First-principles data

crystal & space group & theory & result \\
\hline
tetragonal ordered Mn$_2$CoGe$_{0.5}$Si$_{0.5}$ & P$\bar{4}$m2, no. 115 & DFT-r2SCAN & states at the Fermi level per eV per atom of its element (Mn 3d) 0.23; states at the Fermi level per eV per atom of its element (Co 3d) 0.32; states at the Fermi level per eV per atom of its element (Ge 4s) 0.012; states at the Fermi level per eV per atom of its element (Ge 4p) 0.079; states at the Fermi level per eV per atom of its element (Si 3p) 0.075 \\
Y3ScZn2 & Pmc21 & DFT-r2SCAN & states at the Fermi level per eV per atom of its element (Y 4d) 0.37; states at the Fermi level per eV per atom of its element (Sc 3d) 0.41; states at the Fermi level per eV per atom of its element (Zn 3d) 0.009 \\
orthorhombic CaRhGe$_2$ (calcium rhodium germanide) & Cmcm, no. 63 & DFT-r2SCAN & states at the Fermi level per eV per atom of its element (Ca 3d) 0.30; states at the Fermi level per eV per atom of its element (Rh 4d) 0.46; states at the Fermi level per eV per atom of its element (Ge 4s) 0.048; states at the Fermi level per eV per atom of its element (Ge 4p) 0.36 \\
monoclinic ordered Ba$_{0.75}$Sr$_{0.25}$ & P2/m, no. 10 & DFT-r2SCAN & states at the Fermi level per eV per atom of its element (Ba 5d) 0.76; states at the Fermi level per eV per atom of its element (Sr 4d) 0.59 \\
tetragonal LuMn$_2$Ge$_2$ (lutetium manganese germanide) & I4/mmm, no. 139 & DFT-r2SCAN & states at the Fermi level per eV per atom of its element (Lu 5d) 0.51; states at the Fermi level per eV per atom of its element (Lu 4f) 0.003; states at the Fermi level per eV per atom of its element (Mn 3d) 0.95; states at the Fermi level per eV per atom of its element (Ge 4s) 0.019; states at the Fermi level per eV per atom of its element (Ge 4p) 0.18 \\
Ca2Ni3Sn5 & Ibam & DFT-r2SCAN & states at the Fermi level per eV per atom of its element (Ca 3d) 0.29; states at the Fermi level per eV per atom of its element (Ni 3d) 0.37; states at the Fermi level per eV per atom of its element (Sn 5s) 0.056; states at the Fermi level per eV per atom of its element (Sn 5p) 0.30 \\
kagome Sn$_2$Fe$_3$ & - & DFT-r2SCAN & states at the Fermi level per eV per atom of its element (Fe 3d) 0.61; states at the Fermi level per eV per atom of its element (Sn 5s) 0.048; states at the Fermi level per eV per atom of its element (Sn 5p) 0.29 \\
orthorhombic La$_2$NiB$_{10}$ (lanthanum nickel boride) & Pbam, no. 55 & DFT-r2SCAN & states at the Fermi level per eV per atom of its element (La 5d) 0.29; states at the Fermi level per eV per atom of its element (La 4f) 0.077; states at the Fermi level per eV per atom of its element (Ni 3d) 0.46; states at the Fermi level per eV per atom of its element (B 2p) 0.096 \\
orthorhombic Ca-Rh-Pd compound Ca$_3$RhPd & Fmmm, no. 69 & DFT-r2SCAN & states at the Fermi level per eV per atom of its element (Ca 3d) 0.29; states at the Fermi level per eV per atom of its element (Rh 4d) 0.22; states at the Fermi level per eV per atom of its element (Pd 4d) 0.11 \\
tetragonal CaCrFeC$_2$ (calcium chromium iron carbide) & I$\bar{4}$m2, no. 119 & DFT-r2SCAN & states at the Fermi level per eV per atom of its element (Ca 3d) 0.19; states at the Fermi level per eV per atom of its element (Cr 3d) 0.66; states at the Fermi level per eV per atom of its element (Fe 3d) 0.76; states at the Fermi level per eV per atom of its element (C 2p) 0.13 \\
orthorhombic Ti-Mn-Al compound Ti$_3$MnAl$_2$ & Cmmm, no. 65 & DFT-r2SCAN & states at the Fermi level per eV per atom of its element (Ti 3d) 0.73; states at the Fermi level per eV per atom of its element (Mn 3d) 0.26; states at the Fermi level per eV per atom of its element (Al 3p) 0.066 \\
orthorhombic Ti-Mn-Rh compound Ti$_6$Mn$_5$Rh & Immm, no. 71 & DFT-r2SCAN & states at the Fermi level per eV per atom of its element (Ti 3d) 0.41; states at the Fermi level per eV per atom of its element (Mn 3d) 0.78; states at the Fermi level per eV per atom of its element (Rh 4d) 0.15 \\